DFT results

We ran HSE06 on r2SCAN geometries on an O atom (bonded to 1 In, 2 Ga and 1 Zn; 2.61 Å from the defect) at an O vacancy holding two H (charge 0; as two H on metals; the missing O was bonded to 3 In and 1 Zn; nearest metals Zn at 1.9 Å, In at 2.2 Å, In at 2.2 Å, In at 2.3 Å and Zn at 3.0 Å) in InGaZnO₄ in the amorphous state (remark: such values missed their lab check; a learned potential made the glass) and found that its C_Q(¹⁷O) is 1.36 MHz.